First-principles data

With DFT-HSE06, we obtain for SrLuAgSSe2 (space group Cmcm) a calculated band gap of 2.37 eV.